crystal, symmetry, system, method, remark, E_surf with the bulk solid and H₂ molecules as reference states [J m-2]
trigonal ordered Sn₀.₂₅Si₀.₇₅(10-10) surface, "P-3m1, trigonal", 3.5 Å layer with hydrogen surface passivation, MACE-MPA-0 (machine-learned potential), -, 0.034
diamond-cubic Ge, Fd-3m, "(111) surface, 16.4 Å film, hydrogen-capped", PBE, doubtful: it includes the strain energy of another functional's geometry, 0.281
wurtzite SnC(10-10) surface, -, 9.2 Å layer with hydrogen surface passivation, MACE-MPA-0 (machine-learned potential), -, -0.547
orthorhombic ordered Si₀.₅Ge₀.₅(100) surface, "Iba2, orthorhombic", 10.2 Å layer with hydrogen surface passivation, rev-vdW-DF2, doubtful: it includes the strain energy of another functional's geometry, 0.377
α-Sn(110) surface, -, 4.6 Å layer with hydrogen surface passivation, PET-OMAD-S (machine-learned potential), -, 0.481
monoclinic Ge₂Si(001) surface, "C2/c, monoclinic", 16.2 Å layer with hydrogen surface passivation, PET-MAD-S 1.6 (machine-learned potential), -, 0.307
2H-SiC, P63mc, "(10-10) surface, 8.0 Å film, hydrogen-capped", PBEsol+D3(BJ), doubtful: it includes the strain energy of another functional's geometry, 0.327
Si(001) surface, -, 4.1 Å layer with hydrogen surface passivation, PBE, -, 0.463
Si3GeSn2, Imm2, "(100) surface, 6.1 Å film, hydrogen-capped", PBEsol, -, 0.213
SnSi2Ge3, I-4m2, "(100) surface, 6.1 Å film, hydrogen-capped", LDA, doubtful: it includes the strain energy of another functional's geometry, 0.111
cubic ordered Si₀.₅Sn₀.₅(110) surface, "F-43m, cubic", 12.7 Å layer with hydrogen surface passivation, LAK, doubtful: it includes the strain energy of another functional's geometry, 0.222
monoclinic SnGeSi₄(010) surface, "Cm, monoclinic", 8.0 Å layer with hydrogen surface passivation, WC, doubtful: it includes the strain energy of another functional's geometry, 0.139